First-principles data

RPBE gives Al diffusion along the coincidence interface of Cu(111) with Ti(0001) (4:3 lattice match, 30° rotation, strains of -0.6% and -0.6% in Ti) (remark: the same calculation in r2SCAN missed its lab check; an idealized interface; may depend on the cell's width) an energy of the Al interstitial/interstitialcy relative to the lowest-energy Al configuration there of 1.61 eV.